DFT results

At the TASK level, Ru4Pd4Ni [I4/mmm, No. 139] shows an optical reflectance for 589 nm light of 77.71 %, a n at 589 nm of 2.765, an Im(ñ) at 589 nm of 5.954, a n at 193 nm of 0.857 and an Im(ñ) at 193 nm of 2.191.
According to r2SCAN, SrZn2InGe [I4mm] has a calculated bandgap of 0.00 eV.
At the r2SCAN level, TiW2Al5 [P4/mmm, No. 123] shows a mean density of states in a window of roughly ±0.2 eV centred on EF of 0.537 states/eV per atom.
At the r²SCAN+rVV10 level, Pt2Co3Si4 [P3m1, No. 156] shows a calculated bandgap of 0.00 eV.
At the SevenNet-l3i5 (machine-learned potential) level, In3GaAl2P6 [C222, No. 21] shows an average volume per atom of 23.6 Å³ per atom.
According to HSEsol+SOC, Lu2Rh5B4 [Fmmm, No. 69] has an average volume per atom of 12.8 Å³ per atom.
At the PBEsol+DMFT level, 3R-moly disulfide [R3m, No. 160] shows a calculated bandgap of 1.04 eV.
According to r²SCAN+rVV10, MgZn2Cl6 [C2/m, No. 12] has a formation energy from the elements of -1.68 eV per atom.